First-principles data

Q: What does hybrid DFT (HSE06) give for a pair made of a Te substitutional on Sb and a Be substitutional on Ga in zinc-blende gallium antimonide (minimum-energy configuration at every charge state) (remark: not checked against measurements)?
A: The isotropic elastic dipole in charge state 0 (positive for lattice expansion) is -4.2 eV.

Q: What does RPBE give for substitutional Zr in fcc cobalt (remark: this method missed its lab check)?
A: The principal value of the isotropic elastic dipole tensor, P (positive = expansive) is 11.8 eV.

Q: What does hybrid DFT (HSE06) give for a Tc substitutional on Ga in zinc-blende gallium(III) phosphide (minimum-energy configuration at every charge state) (remark: not checked against measurements)?
A: The one third of the trace of the isotropic elastic dipole tensor, Tr(P)/3, in the +1 charge state with the Fermi energy at the valence-band edge (positive if the defect expands the lattice) is -0.1 eV.

Q: What does DD-r²SCAN give for a pair made of an O vacancy and a Zn substitutional on Cu in cuprite (copper(I) oxide) (minimum-energy configuration at every charge state) (remark: not checked against measurements)?
A: The one third of the trace of the isotropic elastic dipole tensor, Tr(P)/3, in the +1 charge state with the Fermi energy at the valence-band edge (positive if the defect expands the lattice) is -13.3 eV.